crystal  symmetry  case  functional  remark  Huang Rhys factor (charge +2, from the geometry of charge +1)  effective phonon energy (charge +2, along the +2/+1 configuration coordinate) [meV]  effective phonon energy (charge +1, along the +2/+1 configuration coordinate) [meV]  emission width at 0 K (hole capture at charge +1) [eV]
alpha-quartz SiO2  P3221  C on O's site next to interstitial Li, net spin 1 μB at charge +2 and 2 μB at charge +1, in a metastable form at charge +1  DFT-r2SCAN  one charge is never the lowest (negative U); the pair isn't bound at some charges; one vibration describes it poorly; such values missed their lab check  51  32  21  0.50